We ran PBEsol on HSE06 geometries on the F_O–Lu_Hf pair in baddeleyite-type hafnia (charge +1, spin 1/2, on the O site with 3 Hf at a mean 2.08 Å, about C1 symmetry, nucleus: Hf with 7 O at 2.04 to 2.26 Å, 3.51 Å from the atom with the most spin) (remark: the isotropic part lacks core polarization) and found that its ¹⁷⁷Hf Fermi contact hyperfine interaction is -4.96 MHz and its ¹⁷⁷Hf dipolar HFC A_dip (A∥ = A_iso + 2A_dip) is -0.05 MHz.
We ran RPBE//rev-vdW-DF2 on the reaction 5 HfBr4(g) + 8 SiHCl3(g) + 10 H2(g) → Hf5Si4(s) + 4 SiCl4(g) + 20 HBr(g) + 8 HCl(g) (remark: this method missed its lab check, putting depositions too far uphill) and found that its ΔE_rxn (electronic) is 26.70 eV, its ΔG at 200 °C with each gas at 1 bar is 20.93 eV, its ΔG at 300 °C with each gas at 1 bar is 19.80 eV and its ΔG at 400 °C with each gas at 1 bar is 18.70 eV.
When Al(N(CH3)2)Cl2 adsorbed on Al/Cu-terminated θ-CuAl2(101) is calculated with RPBE//rev-vdW-DF2 (remark: the same calculation in rev-vdW-DF2 missed its lab check on binding energies), the adsorption free energy in the harmonic approximation at 200 °C and 10 Pa is 0.43 eV, the adsorption free energy in the harmonic approximation at 300 °C and 10 Pa is 0.71 eV and the adsorption free energy in the harmonic approximation at 400 °C and 10 Pa is 0.98 eV.
When O loss from WOCl4* to give WCl4* and O* on the Si-terminated (112) facet of tetragonal-phase WSi2 already covered by 12.1 O adatoms per nm² (1.24 nm² cell) is calculated with harmonic transition-state theory on optB88-vdW//rev-vdW-DF2 (remark: the same calculation in rev-vdW-DF2 missed its lab check on clean surfaces' barriers; the surface itself rearranges; it may split as it lands; the barrier may be far too high, as the path may not begin at the reactant's lowest pose; the layer rearranges into a higher form than its reference, and a lower one may exist; may include a further rebuilding of the surface; may be too fast, as any rise to the separated fragments isn't counted), the decadic logarithm of the forward rate coefficient in s⁻¹ at 200 °C is -13.1, the decadic logarithm of the forward rate coefficient in s⁻¹ at 300 °C is -8.8 and the decadic logarithm of the forward rate coefficient in s⁻¹ at 400 °C is -5.8.
When an added F atom (bonded to 2 Hf at 2.13 Å and 1 Pt at 2.24 Å; 1.9 Å into the monoclinic HfO2(010) from the electrode's outer plane) at interstitial F (1.9 Å into the monoclinic HfO2(010) from the electrode's outer plane) in a stack of m-HfO2(010) sandwiched by Pt(111) electrodes is calculated with DFT-r2SCAN (remark: one small model of the interface), the Bader partial charge q of fluorine (ground state) is -0.77 e and the electron gain on the core-hole atom in bands within about 1 eV of the Fermi level is -0.02.
When the Hf_Si–Vac_N pair in beta-silicon nitride (on the N site with 3 Si neighbours at a mean 1.73 Å, net spin 1 μB at charge 0 and 0 μB at charge -1) is calculated with r2SCAN + one-dimensional multiphonon theory with HSE06 coupling (remark: other routes probably dominate; such values missed their lab check badly, and real capture can be far faster), the direct multiphonon-emission cross section for conduction-band electron capture at 300 K, q = 0 is 7e-22 cm² and the direct NMP hole capture cross section, 300 K, charge state -1 is 1.2e-20 cm².
We ran r2SCAN with half a core hole on an O atom (neighbours Ga at 1.83 Å (which has 4 O), Ga at 1.93 Å (5 O), In at 2.30 Å (5 O), In at 2.58 Å (7 O)) in amorphous oxide with a metal composition of In:Ga:Zn = 2:1:2 (defect-free, quenched sample 5, 1 eV broadening, energy scale calibrated to ZnO's measured peak) (remark: not checked against measurements; a learned potential made the glass) and found that its O K-edge absorption intensity at the top of peak 1 of 4 (as a cross section) is 1.07 Mb, its O K-edge XAS peak cross-section (peak 2 of 4) is 1.02 Mb, its O K-edge NEXAFS cross section at the 3rd of 4 maxima is 0.92 Mb and its oxygen K-edge X-ray absorption cross section at peak 4 of 4 is 0.81 Mb.
When the Os_Ti defect in tetragonal STO in I4/mcm (charge +3, spin 1/2, about C1 symmetry, nucleus: O with 2 Ti at 1.89 to 2.02 Å and 4 Sr at 2.74 to 2.78 Å, 4.35 Å from the atom with the most spin) is calculated with r2SCAN on HSE06 geometries (remark: some of the distortion may be the host's own), the ¹⁷O quadrupole coupling constant is -0.77 MHz and the Voronoi atomic spin population ρ is 0.008 electrons.
When AlHCl2* → AlCl2* + H* on the Al-terminated Ni2Al3(10-11) surface is calculated with harmonic transition-state theory on rev-vdW-DF2 (remark: this method missed its lab check on barriers), the decadic logarithm of the forward rate coefficient in s⁻¹ at 200 °C is 7.9, the decadic logarithm of the forward rate coefficient in s⁻¹ at 300 °C is 8.8, the decadic logarithm of the forward rate coefficient in s⁻¹ at 400 °C is 9.5, the log10(k_rev/s⁻¹) at 300 °C, per site at unit coverages is 10.2 and the reactive sticking coefficient at 300 °C (log10) is 0.0.
We ran BEEF-vdW on rev-vdW-DF2 geometries on an ordered monolayer of the thiol C11H24OS (R-SH → RS* + ½ H2, R = 11-hydroxyundecyl) on clean silver (111) surface (remark: this kind of calculation missed its lab check; without the metal adatoms that real thiolates bind) and found that its most stable coverage by energy per molecule (among 3.97, 4.63 and 5.56) is 4.63 molecules/nm².
We ran DFT-HSE06 on P on C's site next to Sc on Si's site in 4H-SiC in P63mc (4H polytype, charge +1, spin 1/2, on the quasi-cubic site of C and the quasi-cubic site of Si, about Cs symmetry, nucleus: C with 4 Si at 1.87 to 1.90 Å, 2.77 Å from the atom with the most spin, mean of 2 alike) and found that its isotropic ¹³C hyperfine coupling constant is 18.0 MHz, its ¹³C anisotropic hyperfine parameter b (A∥ = a + 2b) is 7.55 MHz, its Voronoi atomic spin population ρ is 0.068 electrons, its spin-up minus spin-down s occupation in the atom's PAW sphere is 0.004 electrons and its p contribution to the site's PAW-sphere spin magnetisation is 0.041 electrons.
We ran binary-encounter-Bethe (BEB) theory on G0W0 levels//ωB97X-D3(BJ) on gaseous AlMe(OH)2 (name: dihydroxo(methyl)aluminium) (remark: not checked against measurements) and found that its incident electron energy at maximum ionization cross section is 79 eV.